DFT results

A sheet of TiSnSe4 [C2/m] (3 layers) was studied in DFT-LDA, where its cleaving energy equals 0.3 J m-2.

A sheet of InBi2SbTe6 [Pm] (2-layer-thick film) was studied in MACE-MPA-0+D3(BJ) (machine-learned potential), where its cleaving energy equals 0.5 J m-2.

A sheet of 3R graphite (carbon) (3-layer-thick film) was studied in non-SCC DFTB+LJ (tight binding) (remark: doubtful: it includes the strain energy of another functional's geometry), where its cleaving energy equals 0.6 J m-2.

Within PBE+D3(BJ), a sheet of Mo2S3Te [Cm] (2-layer-thick film) is found to have a cleaving energy of 0.6 J m-2.

A sheet of Al8Te2Se3S3 [Cm] (2-layer-thick film) was studied in PET-OMAD-S+D3(BJ) (machine-learned potential), where its cleaving energy equals 0.4 J m-2.

A sheet of MoNbS4 [Cm] (2-layer-thick film) was studied in PBE+D3(BJ), where its cleaving energy equals 0.6 J m-2.

Within SevenNet-0+D3(BJ) (machine-learned potential), a sheet of shcherbinaite (divanadium pentoxide) (2-layer-thick film) is found to have a cleaving energy of 0.4 J m-2.

Within PBE+D3(BJ), a sheet of diantimony tritelluride [R-3m] (2-layer-thick film) is found to have a cleaving energy of 0.5 J m-2.

A sheet of Sn4TeS3Se4 [P3m1] (2-layer-thick film) was studied in revPBE+D3(BJ), where its cleaving energy equals 0.6 J m-2.

A sheet of In2TeSe [R3m] (3 layers) was studied in PBE+D3(BJ), where its cleaving energy equals 0.3 J m-2.

A sheet of boron nitride [P-6m2] (2-layer-thick film) was studied in DFT-LDA, where its cleaving energy equals 0.2 J m-2.

A sheet of indium(II) telluride [P63/mmc] (1 ML) was studied in r2SCAN+rVV10, where its cleaving energy equals 0.2 J m-2.

A sheet of indium(II) selenide [R3m] (2-layer-thick film) was studied in PBE+D3(BJ), where its cleaving energy equals 0.3 J m-2.

Within PBE+D3(BJ), a sheet of Bi3SbTe6 [Pm] (2-layer-thick film) is found to have a cleaving energy of 0.5 J m-2.

Within r2SCAN+D3(BJ), a sheet of 4Hb-tantalum(IV) selenide (1 ML) (remark: doubtful: differences from other cells or methods may come from unequal k-meshes, smearings or other settings) is found to have a cleaving energy of 0.5 J m-2.

A sheet of Sc4COCl4 [P2/m] (2-layer-thick film) was studied in PBE+D3(BJ), where its cleaving energy equals 0.3 J m-2.

Within DFT-LDA, a sheet of 1T-Nb2CS2 [P-3m1] (3 layers) is found to have a cleaving energy of 0.2 J m-2.

A sheet of BiSnSbTe4 [R-3m] (1 ML) was studied in rVV10, where its cleaving energy equals 0.4 J m-2.

A sheet of Zr3HfS8 [P-3m1] (2-layer-thick film) was studied in PET-OMat-S+D3(BJ) (machine-learned potential), where its cleaving energy equals 0.4 J m-2.

Within PET-OMAD-S+D3(BJ) (machine-learned potential), a sheet of tin(II) oxide [Pmn21] (4-layer-thick film) is found to have a cleaving energy of 0.6 J m-2.

A sheet of BiSb3S3Te3 [Cm] (1 ML) was studied in PBE+D3(BJ), where its cleaving energy equals 0.5 J m-2.

A sheet of SnNbS2Se2 [P2/m] (2-layer-thick film) was studied in DFT-LDA (remark: doubtful: the cells may differ in a second way, such as a distortion that only some of them made, so their differences needn't come from the stated change), where its cleaving energy equals 0.3 J m-2.

A sheet of GaInSe2 [R3m] (1 ML) was studied in PBE+D3(BJ), where its cleaving energy equals 0.3 J m-2.

A sheet of BiSn2Sb3Te8 [Pm] (2-layer-thick film) was studied in rev-vdW-DF2 (remark: doubtful), where its cleaving energy equals 0.3 J m-2.

Within PET-OMat-S+D3(BJ) (machine-learned potential), a sheet of Sn3ZrS8 [P2/m] (2-layer-thick film) is found to have a cleaving energy of 0.3 J m-2.

A sheet of YKF2I2 [R3m] (1 ML) was studied in PBE+D3(BJ), where its cleaving energy equals 0.8 J m-2.

A sheet of PtPdTe2Se2 [Pm] (1 layer) was studied in PBE+D3(BJ), where its cleaving energy equals 0.9 J m-2.

A sheet of Al2SbAs [P4mm] (3-layer-thick film) was studied in PBE+D3(BJ), where its cleaving energy equals 0.5 J m-2.

Within PBE+D3, a sheet of GaInSSe [R3m] (3-layer-thick film) is found to have a cleaving energy of 0.3 J m-2.

Within PBE+D3(BJ), a sheet of Pt3Se4Te2 [P3m1] (2-layer-thick film) is found to have a cleaving energy of 0.8 J m-2.

Within PET-OMAD-S+D3(BJ) (machine-learned potential), a sheet of PtS2 [P-3m1] (1 layer) is found to have a cleaving energy of 0.9 J m-2.

Within PET-OMat-S+D3(BJ) (machine-learned potential), a sheet of GaInS2 [P63mc] (2-layer-thick film) is found to have a cleaving energy of 0.3 J m-2.